MnRhO4 (Cmmm) / DFT (r2SCAN) / formation enthalpy: -1.45 eV/atom
SrRh4As3 (P4/mmm) / DFT (r2SCAN) / magnetization M: 0.00 Bohr magnetons per atom
VReO4 (I41md) / r2SCAN+U / largest atom-resolved magnetic moment: 1.54 Bohr magnetons / Js: 0.73 T / magnitude of the spin polarisation of the Fermi-level density of states: 100 % / energy of the lowest non-ferromagnetic order relative to the ferromagnetic state: 16.7 meV per magnetic atom
LaSbOSe2 (Pmn21) / DFT (r2SCAN) / D_calc: 5.77 g/cc / decomposition energy (negative if stable): -28 meV per atom / E_coh per atom: 4.74 eV/atom
HfIr2Be2 (I4/mmm) / DFT (r2SCAN) / formation enthalpy: -0.70 eV/atom
Li6NBr3 (P21/c) / DFT (r2SCAN) / D_calc: 2.77 g/cc / decomposition energy (negative if stable): 17 meV per atom / E_coh per atom: 3.05 eV/atom
Zn2TcO4 (Imm2) / DFT (r2SCAN) / largest atom-resolved magnetic moment: 1.30 Bohr magnetons / Js: 0.00 T / energy of the lowest non-ferromagnetic order relative to the ferromagnetic state: -125 meV per magnetic atom
Sr2MnO3Cl (P4/nmm) / DFT (r2SCAN) / formation enthalpy: -2.75 eV/atom